Calculated properties

ordered Rb₂Sn₀.₅Ge₁.₅SbBi in Cm, No. 8 by optB88-vdW (remark: doubtful: it includes the strain energy of another functional's geometry) -> formation energy -0.33 eV per atom
ordered In₀.₅Ga₀.₅S₀.₇₅Se₀.₂₅ in R3m, No. 160, biaxial ε∥ = -1%, (0001) plane by rVV10 -> volume 25.4 Å³ per atom